First-principles data

HSE06 run on Ta3Sn (space group Pm-3n), at 4 GPa finished: density of states N(E) averaged over approximately E_F ± 0.2 eV = 0.720 states/eV per atom
vdW-DF2 run on Hf2IrGe2 (space group P4/mbm), on the lattice of Ta2IrGe2 finished: density of states N(E) averaged over approximately E_F ± 0.2 eV = 0.477 states/eV per atom
PBEsol run on TaNbB3 (space group Amm2) finished: density of states N(E) averaged over approximately E_F ± 0.2 eV = 0.258 states/eV per atom
PBEsol run on Co2Pt3 (space group R-3m) finished: density of states N(E) averaged over approximately E_F ± 0.2 eV = 1.181 states/eV per atom, degree of spin polarisation around E_F = -32.13 %, max. atomic spin moment m_s = 1.809 μB
optB86b-vdW run on Nb3Mo3PbGe (space group R3) finished: density of states N(E) averaged over approximately E_F ± 0.2 eV = 0.449 states/eV per atom
PBEsol run on CoAg4Cu3 (space group P3m1), +1.5% biaxial strain in the (10-10) plane, other dimensions held finished: density of states N(E) averaged over approximately E_F ± 0.2 eV = 0.515 states/eV per atom, degree of spin polarisation around E_F = -41.98 %, max. atomic spin moment m_s = 1.800 μB, E(ε) − E(0) = 5.394 meV atom⁻¹, ⟨σ_∥⟩ (tension positive) = 4.189 GPa
r2SCAN run on TaNb7 (space group Immm) finished: density of states N(E) averaged over approximately E_F ± 0.2 eV = 1.436 states/eV per atom
SCAN run on HfNiGa (space group P-62m), +1% uniaxial strain along [0001] finished: density of states N(E) averaged over approximately E_F ± 0.2 eV = 0.309 states/eV per atom
optB88-vdW run on ZrTaSTe3 (space group P3m1), +1.5% biaxial strain in the (0001) plane finished: density of states N(E) averaged over approximately E_F ± 0.2 eV = 0.702 states/eV per atom, E(ε) − E(0) = 3.385 meV atom⁻¹, ⟨σ_∥⟩ (tension positive) = 1.450 GPa
TASK run on SrLa2Cu3Ag3 (space group P-62m), +0.8% uniaxial strain along [11-20] finished: density of states N(E) averaged over approximately E_F ± 0.2 eV = 0.568 states/eV per atom
vdW-DF-C09 run on Ti3Cu4SiGe (space group P-6), on the lattice of Hf3Cu4SiGe finished: density of states N(E) averaged over approximately E_F ± 0.2 eV = 0.527 states/eV per atom
optB88-vdW run on AuSn4InSb4 (space group P2) finished: density of states N(E) averaged over approximately E_F ± 0.2 eV = 0.498 states/eV per atom
HSE06 run on Ag7Cu (space group Fmmm) finished: density of states N(E) averaged over approximately E_F ± 0.2 eV = 0.250 states/eV per atom
LDA run on La2PdSb2 (space group P63/mmc), at 1.5 GPa finished: density of states N(E) averaged over approximately E_F ± 0.2 eV = 0.220 states/eV per atom
r2SCAN run on Sc2AgZn (space group Pmma), +0.5% biaxial strain in the (001) plane finished: density of states N(E) averaged over approximately E_F ± 0.2 eV = 0.710 states/eV per atom, E(ε) − E(0) = 0.487 meV atom⁻¹, ⟨σ_∥⟩ (tension positive) = 0.799 GPa
PBEsol run on U2Pt2In (space group P4/mbm) (remark: not the ground state) finished: density of states N(E) averaged over approximately E_F ± 0.2 eV = 2.653 states/eV per atom, degree of spin polarisation around E_F = 66.83 %, max. atomic spin moment m_s = 1.518 μB
PBEsol run on CaIr2In2 (space group I4/mmm) finished: density of states N(E) averaged over approximately E_F ± 0.2 eV = 0.443 states/eV per atom
r2SCAN run on MnFe5PtCo (space group Amm2), at 5 GPa finished: density of states N(E) averaged over approximately E_F ± 0.2 eV = 0.397 states/eV per atom, degree of spin polarisation around E_F = -20.66 %, max. atomic spin moment m_s = 3.187 μB
PBEsol+SOC run on In2NBi (space group P4/nmm) finished: density of states N(E) averaged over approximately E_F ± 0.2 eV = 0.451 states/eV per atom
HSE06 run on CoCr2Se4 (space group C2/m), +1.5% biaxial strain in the (001) plane finished: density of states N(E) averaged over approximately E_F ± 0.2 eV = 0.208 states/eV per atom, degree of spin polarisation around E_F = 82.59 %, max. atomic spin moment m_s = 3.149 μB
PBEsol run on CoCuAl2 (space group I4/mmm), -1% uniaxial strain along [110] finished: density of states N(E) averaged over approximately E_F ± 0.2 eV = 0.477 states/eV per atom, E(ε) − E(0) = 0.541 meV atom⁻¹, uniaxial normal stress (compression negative) = -1.304 GPa
PBEsol run on ZrRh4Ga3 (space group R-3m), +2% biaxial strain in the (0001) plane, other dimensions held finished: density of states N(E) averaged over approximately E_F ± 0.2 eV = 0.611 states/eV per atom, E(ε) − E(0) = 14.71 meV atom⁻¹, ⟨σ_∥⟩ (tension positive) = 8.198 GPa
LDA run on V2B (space group I4/mcm), at 20 GPa finished: density of states N(E) averaged over approximately E_F ± 0.2 eV = 0.570 states/eV per atom
mBEEF run on Mg2Pt2Ga3 (space group C2/m) finished: density of states N(E) averaged over approximately E_F ± 0.2 eV = 0.248 states/eV per atom